Within r²SCAN, an In atom (bonded to 4 O at 2.02 to 2.15 Å) in amorphous InGaZnO4 of low density (5.24 g/cm³) (defect-free, quenched sample 7) (remark: such values missed their lab check, which had only other elements; a learned potential made the glass) is found to have a ¹¹⁵In quadrupole coupling C_Q (eQV_zz/h) of 214 MHz and a quadrupolar asymmetry of 0.14. An In atom (bonded to 5 O; to 4 O without the defect; 3.98 Å from the defect) at an O vacancy (charge +2; the missing O was bonded to 1 Ga and 3 Zn; nearest metals Ga at 1.8 Å, Zn at 2.0 Å, Zn at 2.2 Å, Zn at 2.7 Å and In at 3.6 Å) in non-crystalline In–Ga–Zn oxide with [In]:[Ga]:[Zn] = 2:1:2 was studied in LAK on r²SCAN geometries (remark: such values missed their lab check, which had only other elements; a learned potential made the glass), where its ¹¹⁵In quadrupole coupling C_Q (eQV_zz/h) equals -265 MHz.